Calculated properties

With HSE06 on r2SCAN geometries, we obtain for an O atom (bonded to 2 In and 2 Zn; 3.44 Å from the defect) at interstitial H (charge -1; as H on metal; nearest metals In at 1.8 Å, In at 1.9 Å, Zn at 2.6 Å, In at 3.2 Å and Zn at 3.5 Å) in amorphous In-Zn mixed oxide with a molar In-to-Zn ratio of 2:1 (remark: such values missed their lab check; a learned potential made the glass; usually not the lowest form at this charge) a C_Q(¹⁷O) of -1.54 MHz.
Calculations on an ordered alloy with Bi on 1 of 16 Mo sites in Mo in Im-3m (neutral Mo15Bi cell of symmetry Pm-3m) with DFT (PBEsol) yield a mean a-axis lattice parameter in terms of the host cell of 3.160 Å.
With transition-state theory with Eckart tunneling on ωB97M-V//ωB97X-D3(BJ), we obtain for the gas-phase reaction Rh(hfac)(CO) + CH3OH → RhH(CH3O)(hfac)(CO) (hfac: hexafluoroacetylacetonate) (remark: this method missed its lab check on rates; may be far slower at low pressure) a decadic logarithm of the fraction of reactive collisions in the infinite-pressure limit at 100 °C of -7.9, a decadic logarithm of the fraction of reactive collisions in the infinite-pressure limit at 200 °C of -7.5, a decadic logarithm of the fraction of reactive collisions in the infinite-pressure limit at 300 °C of -7.1 and a decadic logarithm of the fraction of reactive collisions in the infinite-pressure limit at 400 °C of -6.9.
Calculations on CH4 adsorbed on Si-terminated C54-TiSi2(111) precovered with 10.3 CH3 per nm² (1.36 nm² cell) with rev-vdW-DF2 (remark: this method missed its lab check on clean surfaces; the surface itself rearranges; the layer rearranges into a lower form than its reference; the layer has a lower arrangement that the search missed; may include a further rebuilding of the surface) yield an adsorbate binding energy (negative = attractive) of -0.14 eV and a coverage-induced change in adsorption energy from the clean surface (positive if weaker) of -0.01 eV.
Calculations on the polar Pca2₁ phase of HfO2 with 6.25 cat.% Al and 6.25 cat.% V (stress-free, one Hf28Al2V2O64 SQS, homogeneous ferroelectric reversal along the tetragonal-mediated path) with HSE06 on r2SCAN+rVV10 geometries (remark: not checked against measurements; the tetragonal structure is distorted) yield a ferroelectric switching barrier of 21.2 meV per formula unit.
Calculations on an extra iridium atom in compacted amorphous SiO2 (charge state q = -1, electron chemical potential at midgap, average over the cells' most stable sites) with PBEsol on r2SCAN geometries (remark: not checked against measurements; the glass is a bond-switching model) yield an insertion energy relative to bulk Ir of 5.53 eV and a solution energy relative to an isolated Ir atom of -2.84 eV.
With RPBE, we obtain for substitutional Cd (Cd_Co) in Co in Fm-3m, #225 a local moment of the impurity atom of -0.1 μ_B and a ΔM_tot (defective minus pristine cell) of -2.7 μ_B.
With HSE06 on r2SCAN geometries, we obtain for a Zn atom (bonded to 4 O; 2.45 Å from the defect) at an O vacancy with one H 2.1 Å away (charge -1; as H on metal; the missing O was bonded to 1 Ga and 2 Zn; the metals nearest to the vacant site are Ga at 1.5 Å, Zn at 1.6 Å, Zn at 1.9 Å, Ga at 3.3 Å and Zn at 3.4 Å) in non-crystalline In–Ga–Zn oxide with [In]:[Ga]:[Zn] = 1:1:4 (remark: such values missed their lab check; a learned potential made the glass; it may ionize in a larger cell; metals trap two of the electrons, and in HSE06 such forms are almost never as stable as charge +1) a C_Q(⁶⁷Zn) of -24.3 MHz.
Calculations on the adsorbed product of the step AlMe* → Al* + Me* (earlier: AlMe3 monomer dissociates at its bond to Me, then the fragment gives Me to the face) on bare Cu(111) slab (1.14 nm⁻² coverage) with r2SCAN on r2SCAN+rVV10 geometries (remark: the product may have lower forms) yield a work function after adsorption of 4.53 eV.
With r2SCAN+rVV10, we obtain for the band of the O-H stretch of OH bonded to Hf and Si (one mode per cell) at the reacting site after the step O-Hf(OMe)3* + H2O → O-Hf(OH)(OMe)2* + MeOH (earlier: Hf(OMe)4 monomer binds at O-H and loses OMe as MeOH) on α-cristobalite SiO2(101) with 4.9 single silanols per nm² (1.6 nm² cell) (remark: such values missed their lab check in r2SCAN+rVV10; the product may have lower forms) a harmonic vibrational frequency of 3695 cm⁻¹, a Morse-corrected vibrational frequency of 3504 cm⁻¹ and a harmonic vibrational frequency upon H-to-D isotopic substitution of 2690 cm⁻¹.
With DFT (r2SCAN), we obtain for an O atom (of a hydroxyl; neighbours Zn at 2.00 Å (which has 4 O), Zn at 2.00 Å (4 O), Zn at 2.20 Å (3 O); H at 0.994 Å; 0.99 Å from the defect) at interstitial H (charge -1; as a hydroxyl; nearest metals Zn at 2.3 Å, Zn at 2.3 Å, Zn at 2.4 Å, Zn at 2.6 Å and Zn at 2.9 Å) in amorphous Ga-Zn mixed oxide with a molar Ga-to-Zn ratio of 1:5 (remark: such values missed their lab check; a learned potential made the glass; it may ionize in a larger cell; metals trap two of the electrons, and in HSE06 such forms are almost never as stable as charge +1; includes a lasting rearrangement of the glass) a C_Q(¹⁷O) of -4.70 MHz and an EFG asymmetry parameter η of 0.12.
Calculations on the NH2OH + SiH(SiH3)2(OSiH3) reaction yielding SiH(ONH2)(SiH3)(OSiH3) + SiH4 in water (undissociated species, c = 1 mol/L, pure H2O as implicit solvent only) with ωB97M-V/C-PCM//B3LYP-D4 (remark: checked against only a few measurements) yield a Gibbs free energy change for the reaction at 25 °C of -102.5 kJ/mol.
With HSE06+D3(BJ), we obtain for V_O near the a-Al2O3/1L-WSe2 interface (depth 2.1 Å in a-Al2O3 from interface 1, 3-fold Al-coordinated site, E_F = E_V(1L-WSe2), O2 molecule as reference) (remark: one site in one model; not converged with the cell's size; a lower structure may be missing; not checked against measurements) a formation energy (q = +2) of 2.62 eV.
Calculations on In_Ta substitutional defect in amorphous Ru37Ta37N26 (averaged over sites) with DFT (r2SCAN) (remark: not checked against measurements; a learned potential made the glass; only 2 sites gave a value; sites were chosen for an easy hop of the host's atom) yield an E_m into a neighbouring V_Ta of 0.43 eV.
With RPBE//rev-vdW-DF2, we obtain for the reaction Cu(hfac)2* + H* → Cu(hfac)* + Hhfac* on Al/Cu-terminated η2-CuAl(001) (axes b < c < a) (Hhfac: hexafluoroacetylacetone (enol), hfac: hexafluoroacetylacetonate) (remark: this method puts whole depositions too far uphill) an energy change of the surface reaction, each species adsorbed on its own of -0.93 eV.
Calculations on the band of the symmetric Ta-Cl stretch of Cl bonded to Ir and Ta (one mode per cell) at the reacting site after the step TaCl5 → TaCl4* + Cl* on bare iridium (111) substrate (1.0 nm² supercell) with DFT (PBEsol) (remark: the product may have lower forms) yield a mean length of the bonds involved in the stretch of 2.412 Å.
Calculations on an O atom (bonded to 3 Ga; 3.29 Å from the defect) at an O vacancy holding two H (charge +2; as one H on metal and a hydroxyl; the missing O was bonded to 3 Ga; nearest metals Ga at 1.9 Å, Ga at 1.9 Å, Ga at 3.1 Å, Ga at 3.8 Å and Ga at 3.9 Å) in amorphous In-Ga mixed oxide with a molar In-to-Ga ratio of 1:5 with DFT (r2SCAN) (remark: not checked against measurements; a learned potential made the glass; without the cell's charged background, about 0.2 eV higher per unit of positive charge; with the core hole its sign may differ) yield an O 1s binding energy shift without final-state effects, relative to the O average in the defect-free film of 0.53 eV and an initial-state contribution to the O 1s binding energy shift, referenced to the same atom with no defect present of 0.38 eV.
With hybrid DFT (HSE06), we obtain for a complex of substitutional Si on the Hf site and substitutional Ta on the Hf site (Si_Hf–Ta_Hf) in HfZrO4 in Pc, #7 (ordered alloy, lowest-energy configuration for each charge state) (remark: not checked against measurements) a P_min (q = -1, E_F at VBM), lowest principal value of the elastic dipole tensor P_ij (P > 0 for expansion) of -5.1 eV, an intermediate principal value of the force dipole tensor (elastic dipole, positive for dilation of the crystal) in the -1 charge state, E_F at the valence band top of 6.4 eV and a largest principal value of the elastic dipole tensor in charge state -1 with the Fermi level at the VBM (positive for lattice expansion) of 7.8 eV.
With optB86b-vdW on r2SCAN geometries, we obtain for vacancy-assisted Re migration in ZrB2 in P6/mmm, #191 (substitutional on the Zr site, paired with a Zr vacancy, chemical potentials limited by the elemental phases or spontaneous vacancy formation, competing compounds neglected) (remark: the same calculation in r2SCAN missed its lab check; may not be converged with the cell's size; diffusion in real samples may be far faster) a Zr-rich activation energy for diffusion via equilibrium vacancies of 10.49 eV and a B-rich activation energy for diffusion via equilibrium vacancies of 7.33 eV.
Calculations on an O atom (bonded to 3 In and 1 Zn; 3.23 Å from the defect) at an O vacancy holding one H (charge -1; as H on metal; the missing O was bonded to 4 In; nearest metals In at 2.0 Å, In at 2.5 Å, In at 2.5 Å, Ga at 2.7 Å and In at 3.2 Å) in amorphous In-Ga-Zn oxide (In:Ga:Zn = 10:1:1) with HSE06 on r2SCAN geometries (remark: such values missed their lab check; a learned potential made the glass; it may ionize in a larger cell; metals trap two of the electrons, and in HSE06 such forms are almost never as stable as charge +1; includes a lasting rearrangement of the glass) yield a C_Q(¹⁷O) of 3.40 MHz.
With transition-state theory on r2SCAN+rVV10, we obtain for the reaction O-H* + O-InMe2* → (O)2InMe* + CH4 (later ligand exchange; following O-H* + InMe3 → O-InMe2* + CH4; the grafted In is bonded to one O and one OH of the surface) on Si(100)-(2×1), with one OH and one H on each dimer, and every OH on the same side of the row (1.18 nm² cell) (remark: this method missed its lab check on barriers) a log10 of the barrier-crossing rate constant (k in s⁻¹) at 100 °C of -0.7, a log10 of the barrier-crossing rate constant (k in s⁻¹) at 200 °C of 2.1, a log10 of the barrier-crossing rate constant (k in s⁻¹) at 300 °C of 3.9 and a log10 of the barrier-crossing rate constant (k in s⁻¹) at 400 °C of 5.2.
With r2SCAN on HSE06 geometries, we obtain for a complex of substitutional Ca on the Hf site and the O vacancy (Ca_Hf–V_O) in monoclinic HfO2 (charge -1, spin 1/2, on the O site with 3 Hf at a mean 2.08 Å, about C1 symmetry, nucleus: Hf with 7 O at 2.04 to 2.25 Å, 3.38 Å from the atom with the most spin) a net spin within the atom's Voronoi cell of 0.007 electrons.
Calculations on an In atom (bonded to 5 O and 1 H; to 5 O without the defect; 2.38 Å from the defect) at two interstitial H from a split H2 (charge 0; as one H on metal and a hydroxyl; the metals nearest to either H are In at 1.9 Å, In at 2.4 Å, Ga at 2.4 Å, In at 2.5 Å and In at 2.9 Å) in amorphous In-Ga mixed oxide with a molar In-to-Ga ratio of 3:1 with LAK on r2SCAN geometries (remark: such values missed their lab check, which had only other elements; a learned potential made the glass) yield a ¹¹⁵In quadrupolar coupling constant C_Q of 247 MHz.
Calculations on a complex of substitutional Mg on the Ti site and a H interstitial (Mg_Ti–H_i) in rutile TiO2 in P42/mnm, #136 (charge 0, spin 1/2, about C1 symmetry, nucleus: O with 3 Ti at 1.92 to 2.01 Å, 2.69 Å from the atom with the most spin) with hybrid DFT (HSE06) (remark: this charge is never the stable one) yield a ¹⁷O hyperfine coupling (A_xx + A_yy + A_zz)/3 of -3.87 MHz, a uniaxial hyperfine constant b of the oxygen-17 nucleus (A∥ = a + 2b) of -4.13 MHz, a ¹⁷O C_Q of 1.70 MHz, an EFG asymmetry parameter η of 0.79, a net spin within the atom's Voronoi cell of 0.022 electrons and a PAW-sphere s spin population of the atom of 0.001 electrons.